Calculated properties

Crystal & Symmetry & Theory & Energy of formation [eV/atom] \\
\hline
cubic TiMo$_{3}$CN$_{3}$ & Pm$\bar{3}$m, cubic & DFT (r2SCAN) & -0.53 \\
rhombohedral Sc$_{2}$In$_{2}$AlN$_{5}$ & R$\bar{3}$m, rhombohedral & DFT (r2SCAN) & -1.05 \\